Calculated properties

crystal  symmetry  case  theory  remark  result
Al4TaY  F-43m  -  rev-vdW-DF2  doubtful: it includes the strain energy of another functional's geometry  energy of formation -0.31 eV/atom
GaInN4Sc2  R-3m  -  DFT-PBEsol  -  volume 11.0 Å³/atom
AgAuBiCl6Tl  R3  -  DFT-PBEsol  -  highest zone-centre vibration of the computed cell 258.1 cm⁻¹
S2Se4V2Zr  C2  -  HISS  -  net moment 0.24 μB/atom
AsBaGa  P3m1  -  DFT-r2SCAN  -  volume 28.6 Å³/atom
Al2Ni  Fm-3m  -  SOGGA  -  density of states within about 0.2 eV of the Fermi level 0.432 states/eV per atom; mean Fermi velocity 8.933 10⁵ m/s
HfRuRhGa  F-43m  +4.5% biaxial strain in the (001) plane  rev-vdW-DF2  -  density of states within about 0.2 eV of the Fermi level 0.209 states/eV per atom; mean Fermi velocity 3.699 10⁵ m/s; energy relative to the unstrained cell 64.25 meV/atom; mean in-plane stress, positive in tension 14.38 GPa
GaNi2Y  P63/mmc  -  DFT-HSE06  doubtful: it includes the strain energy of another functional's geometry  energy of formation -0.59 eV/atom